Calculated properties

When Zr₂BAs [Cmcm, orthorhombic] is calculated with rev-vdW-DF2, the N(E) within ~0.2 eV of E_F is 0.398 states/eV per atom.